RbIn₃I₄ in Cmmm, orthorhombic by rSCAN → computed Eg 1.88 eV
kyanite (Al₂SiO₅) in P-1, triclinic by TM → computed Eg 5.87 eV [experiment: band gap = 9.4 eV (kyanite, 300 K, normal-incidence specular reflectance)]
In₄Hf₂GeO₁₂ in P1, triclinic, at the lattice parameters of In₄Hf₂SnO₁₂ by HSE06 → computed Eg 3.70 eV
In3AlAs4 in Pm, P1 order with 42% unlike pairs by HSE06@PBE → computed Eg 0.73 eV
WInO₄ in P-3m1, trigonal, -3% equibiaxial strain in (10-10) by mBEEF → computed Eg 3.89 eV
NaLiTiF6 in P312 by OFR2 → computed Eg 4.95 eV
Mg₄SiGeO₈ in F-43m, cubic, under biaxial strain of +1.5% in the (001) plane, other dimensions fixed by r2SCAN → computed Eg 4.49 eV
Pb₃HgSSe₃ in Pm, monoclinic by LDA → computed Eg 0.36 eV